[hybrid DFT (HSE06)] Si, Si–Ge complex (Siᵢ–Ge(Si)), charge +1, spin 1/2, about Cs symmetry, nucleus: Si with 4 Si at 2.35 to 2.38 Å, 3.06 Å from the atom with the most spin, mean of 2 alike (remark: this charge is never the stable one; the isotropic part lacks core polarization): isotropic ²⁹Si hyperfine coupling a = -18.8 MHz, axial ²⁹Si hyperfine coupling b (A∥ = a + 2b) = -1.64 MHz